Simulation summary

At the PBEsol level, the band of the antisymmetric Mo-Cl stretch of Cl bonded to Mo (mixed with the skeletal bend at Mo bonded to four Cl and two O; skeletal bend at Si bonded to four O; 2 modes per cell) at the reacting site before the step O-H* + O-MoCl4* → (O)2MoCl3* + HCl (earlier: MoCl5 binds at O-H and loses Cl as HCl) on amorphous SiO2 with a surface OH density of 4.1 nm⁻² (in-plane cell area of 1.5 nm²) (remark: one small patch, and a learned potential made the glass) shows a ⟨d⟩ of the stretching bonds of 2.340 Å.